First-principles data

crystal & symmetry & case & method & calculated direct gap E$_g$,dir [eV] \\
\hline
Ag6 F8 Sr1 & R$\bar{3}$ & -1.5% axial strain in the [1$\bar{1}$00] direction & LDA & 0.745 \\